We ran r2SCAN on a substitutional Mo atom in diamond (carbon) (-1 charge state with 1 unpaired e⁻) (remark: rough, as its electronic state depends on the k-points; the force constants are rough) and found that its force constant k of the Mo–C stretch (4 nearest C atoms) is 29.7 eV/Å².